Calculated properties

Q: What does DFT-LDA give for Zr6BSnSi (P-62m) (remark: doubtful)?
A: The electronic DOS in a window of about ±0.4 eV centered on the Fermi energy is 0.744 states/eV per atom.

Q: What does rSCAN give for ZrTaWC3 (P-3m1) (-2.4% uniaxial strain along [1-100])?
A: The electronic DOS in a window of about ±0.4 eV centered on the Fermi energy is 0.303 states/eV per atom.

Q: What does BLYP give for MoSi7C8 (R3m) (at 2 GPa)?
A: The electronic DOS in a window of about ±0.4 eV centered on the Fermi energy is 0.142 states/eV per atom.

Task: estimate the DFT (PBEsol) result for the Au-Co-Ag-Sn compound Au<sub>4</sub>CoAgSn<sub>6</sub> (P3m1, trigonal).
Answer: electronic DOS in a window of about ±0.4 eV centered on the Fermi energy 0.443 states/eV per atom

Task: estimate the DFT (PBE) result for Fe<sub>3</sub>P<sub>2</sub>O<sub>10</sub> (C2/m, monoclinic) (+2% axial strain along [100] at fixed cross-section).
Answer: electronic DOS in a window of about ±0.4 eV centered on the Fermi energy 0.316 states/eV per atom, spin polarisation near the Fermi level -31.66 %, maximum site-projected spin moment 3.901 Bohr magnetons, strain energy 1.202 meV per atom and uniaxial stress σ (positive in tension) 2.071 GPa

Q: What does DFT (PBEsol) give for tungsten rhenium boride (WRe<sub>3</sub>B<sub>8</sub>) (Imm2, orthorhombic) (+2.4% (001) biaxial strain)?
A: The electronic DOS in a window of about ±0.4 eV centered on the Fermi energy is 0.268 states/eV per atom, the strain energy is 26.36 meV per atom and the mean in-plane stress σ<sub>∥</sub> (positive = tensile) is 19.10 GPa.

Q: What does revTPSS give for σ-Ta<sub>2</sub>Al (P4<sub>2</sub>/mnm, tetragonal) (pressure: 5 GPa)?
A: The electronic DOS in a window of about ±0.4 eV centered on the Fermi energy is 0.612 states/eV per atom.

Q: What does optB88-vdW give for SnGeSi (Cm, monoclinic) (+2.4% (100) biaxial strain)?
A: The electronic DOS in a window of about ±0.4 eV centered on the Fermi energy is 0.129 states/eV per atom, the strain energy is 9.597 meV per atom and the mean in-plane stress σ<sub>∥</sub> (positive = tensile) is 2.312 GPa.

Q: What does DFT-LDA give for FeCo3S8 (R-3) (+1% biaxial strain in the (0001) plane)?
A: The electronic DOS in a window of about ±0.4 eV centered on the Fermi energy is 0.545 states/eV per atom, the spin polarisation near the Fermi level is 32.17 % and the maximum site-projected spin moment is 0.732 Bohr magnetons.

Q: What does DFT (PBE) give for indium bismuth sulfide (InBiS) (P3m1, trigonal)?
A: The electronic DOS in a window of about ±0.4 eV centered on the Fermi energy is 0.415 states/eV per atom.

Q: What does r²SCAN+rVV10 give for Sn<sub>3</sub>Si<sub>4</sub>C<sub>3</sub>Ge<sub>4</sub> (R3m, rhombohedral) (pressure: 2 GPa)?
A: The electronic DOS in a window of about ±0.4 eV centered on the Fermi energy is 0.260 states/eV per atom.

Task: estimate the DFT-LDA result for copper gallium oxide (CuGaO<sub>2</sub>) (P3m1, trigonal) (+1% equibiaxial strain in (0001), other strain components zero).
Answer: electronic DOS in a window of about ±0.4 eV centered on the Fermi energy 0.427 states/eV per atom and maximum site-projected spin moment 0.000 Bohr magnetons

Q: What does DFT-LDA give for Pd4SiGe3 (P21/m)?
A: The electronic DOS in a window of about ±0.4 eV centered on the Fermi energy is 0.282 states/eV per atom.

Task: estimate the r²SCAN+D3(BJ) result for gold copper germanide (Au<sub>2</sub>CuGe<sub>3</sub>) (P-3m1, trigonal) (+1.5% (0001) biaxial strain).
Answer: electronic DOS in a window of about ±0.4 eV centered on the Fermi energy 0.337 states/eV per atom, strain energy 4.078 meV per atom and mean in-plane stress σ<sub>∥</sub> (positive = tensile) 2.495 GPa

Q: What does DFT (PBEsol) give for Cr<sub>2</sub>SeTe (Amm2, orthorhombic) (-0.75% (100) biaxial strain)?
A: The electronic DOS in a window of about ±0.4 eV centered on the Fermi energy is 0.689 states/eV per atom, the maximum site-projected spin moment is 3.110 Bohr magnetons, the strain energy is 0.530 meV per atom and the mean in-plane stress σ<sub>∥</sub> (positive = tensile) is -0.527 GPa.

Q: What does DFT (PBEsol) give for the Fe-Mn compound Fe<sub>13</sub>Mn<sub>3</sub> (P4/mmm, tetragonal) (+1.5% equibiaxial strain in (001), other strain components zero)?
A: The electronic DOS in a window of about ±0.4 eV centered on the Fermi energy is 1.121 states/eV per atom, the spin polarisation near the Fermi level is 42.54 %, the maximum site-projected spin moment is 2.272 Bohr magnetons, the strain energy is 7.291 meV per atom and the mean in-plane stress σ<sub>∥</sub> (positive = tensile) is 7.100 GPa.

Task: estimate the r2SCAN meta-GGA result for VTaC2 (P-6) (at 5 GPa) (remark: doubtful: the average over energy may be far from the value at the Fermi level itself, and can even change the other way).
Answer: electronic DOS in a window of about ±0.4 eV centered on the Fermi energy 0.399 states/eV per atom

Task: estimate the PBE+D3(BJ) result for P (Cmce, orthorhombic).
Answer: electronic DOS in a window of about ±0.4 eV centered on the Fermi energy 0.082 states/eV per atom and highest zone-center phonon frequency of the computed cell 461.7 1/cm

Task: estimate the DFT (PBE) result for Ni2Pt2GeSi3 (Pm) (at 2.5 GPa).
Answer: electronic DOS in a window of about ±0.4 eV centered on the Fermi energy 0.293 states/eV per atom

Task: estimate the DFT (PBEsol) result for niobium ruthenium aluminum carbide (Nb<sub>4</sub>RuAlC<sub>2</sub>) (P-3m1, trigonal) (strained +2.25% in shear between [0001] and [11-20]).
Answer: electronic DOS in a window of about ±0.4 eV centered on the Fermi energy 0.499 states/eV per atom

Q: What does PBEsol+D3(BJ) give for the Au-Cu-Sn compound AuCuSn<sub>2</sub> (P-3m1, trigonal) (+3% (0001) biaxial strain)?
A: The electronic DOS in a window of about ±0.4 eV centered on the Fermi energy is 0.357 states/eV per atom.

Task: estimate the DFT (PBE) result for ZrCo6Si2Ge4 (P-6m2).
Answer: electronic DOS in a window of about ±0.4 eV centered on the Fermi energy 0.652 states/eV per atom

Q: What does DFT-LDA give for the Mn-Fe-Pd-Ni compound MnFePdNi<sub>9</sub> (Amm2, orthorhombic)?
A: The electronic DOS in a window of about ±0.4 eV centered on the Fermi energy is 1.266 states/eV per atom, the spin polarisation near the Fermi level is -21.38 % and the maximum site-projected spin moment is 2.766 Bohr magnetons.

Task: estimate the RPBE result for scandium rhenium germanide (ScRe<sub>6</sub>Ge<sub>6</sub>) (P6/mmm, hexagonal) (keeping the ScMn<sub>6</sub>Ge<sub>6</sub> lattice).
Answer: electronic DOS in a window of about ±0.4 eV centered on the Fermi energy 0.643 states/eV per atom